r²SCAN gives ScMg2Al in #47 a cell volume per atom of 20.5 Å^3/atom.
r²SCAN gives LaNiRhIn in #51 a CIELAB lightness L* of 76, a redness (a*) of 4, a color parameter b* of 2 and a C*ab of 4.